When K3Na3Cd3Sn2PbS12 (space group C2) is calculated with hybrid DFT (HSE06) (remark: doubtful: it includes the strain energy of another functional's geometry), the energy of mixing from KNaCdSnS4 and KNaCdPbS4 in the I-4 structure is 0.159 meV/atom.